Q: What does PBEsol+D3(BJ) give for AgRbF6 (R-3)?
A: The volume is 15.0 Å³ per atom.

Task: estimate the HSE result for Ge10SiC (Cm) (at p = 1 GPa).
Answer: volume 20.3 Å³ per atom

Q: What does LDA give for TiZr2Cu (P4mm)?
A: The volume is 17.5 Å³ per atom.

Q: What does GGA-PBEsol give for NbWCr4 (Pmma)?
A: The volume is 13.1 Å³ per atom.

Task: estimate the GGA-PBEsol result for Ir4Fe3 (I4/mmm).
Answer: volume 12.8 Å³ per atom

Q: What does r²SCAN give for Cu2BeGeS4 (I-4)?
A: The volume is 17.1 Å³ per atom.

Q: What does EAM (force field) give for Al6Cu (C2/m) (at p = 5 GPa)?
A: The volume is 14.5 Å³ per atom.

Task: estimate the SevenNet-l3i5 (machine-learned potential) result for Ni2Au7 (P-31m) (-1% axial strain in the [1-100] direction).
Answer: volume 17.0 Å³ per atom